First-principles data

compound; symmetry; method; remark; result
Ge6 S2 Se1 Te3; Pmmm; PET-OMAD-S (machine-learned potential); -; E_form -0.10 eV per atom
C20 F18; C2; rVV10; -; E_form -0.89 eV per atom
Al4 S1 Se3; P3m1; PET-OMat-S+D3(BJ) (machine-learned potential); without LO-TO splitting; highest-frequency Γ mode without LO–TO splitting 461 cm⁻¹
As1 Bi1 Se3; P21/m; evGW@r2SCAN; -; calculated lowest direct band-gap energy E_dir 1.152 eV